Calculated properties

Q: What does ωB97M-V//ωB97X-D3(BJ) give for gaseous IrH2F4 (remark: a species has a lower, rearranged form)?
A: The ground-state spin multiplicity is 2.

Q: What does ωB97M-V//ωB97X-D3(BJ) give for gaseous Cr(CO)4(OH2)⁺ (cation of: aquatetracarbonylchromium) (remark: a ground state's spin is unsure)?
A: The ground-state spin multiplicity is 4.

Q: What does ωB97M-V//ωB97X-D3(BJ) give for gaseous Ni(SiCl3)Cl?
A: The ground-state spin multiplicity is 1.

Task: estimate the ωB97M-V//ωB97X-D3(BJ) result for gaseous Co(NH2)(cod) (name: amido(1,5-cyclooctadiene)cobalt).
Answer: ground-state spin multiplicity 3

Task: estimate the ωB97M-V//ωB97X-D3(BJ) result for gaseous Pt(CH3C(O)O)F5.
Answer: ground-state spin multiplicity 3

Q: What does ωB97M-V//ωB97X-D3(BJ) give for gaseous RuCl2I2 (remark: a ground state's spin is unsure)?
A: The ground-state spin multiplicity is 1.

Task: estimate the ωB97M-V//ωB97X-D3(BJ) result for gaseous Ni(OH)(iPr-amd) (name: (N,N'-diisopropylacetamidinato)(hydroxo)nickel).
Answer: ground-state spin multiplicity 3

Q: What does ωB97M-V//ωB97X-D3(BJ) give for gaseous Mo((CH3)3CNH)F4?
A: The ground-state spin multiplicity is 2.